Computed values

formula, case, theory, "C–Sn bond length at the defect (64-site supercell, single k-point) [angstrom]"
InP, "C_{P}-Sn_{In} associate, trigonal C_3v center, charge q = 0", RPBE at r²SCAN's lattice, 2.202